Cd₃MgSe₄ (R3̄m), neutral Mgᵢ defect, cell size N_atoms = 32; r2SCAN meta-GGA; largest shift of a host atom: 0.405 Å
ReSSe (P3̄m1), two-dimensional (2D) nanosheet, 3 monolayers; PBE+D3(BJ); density of states within about 0.2 eV of the Fermi level: 0.605 states/eV per atom
(101̄0)-oriented ZrTiN₂ surface (R3̄m), 5.4 Å thick film; DFT (PBE); density of states within about 0.2 eV of the Fermi level: 0.560 states/eV per atom
L10 NiPd; EAM (force field) (remark: without LO-TO splitting); highest zone-center phonon frequency: 254 cm⁻¹